Pd in place of one Si atom 5.0 Å below the Ni/Si-terminated NiSi(010) surface, axes b < a < c / rev-vdW-DF2 / Pd z-coordinate relative to the top atoms of the clean slab (positive towards vacuum) -4.88 Å / off-center displacement of Pd 0.15 Å / distance from the palladium atom to its nearest silicon neighbor 2.48 Å / distance from the palladium atom to its nearest nickel neighbor 2.49 Å / AIM atomic charge q_Pd -0.39 e / max. host atom displacement 0.34 Å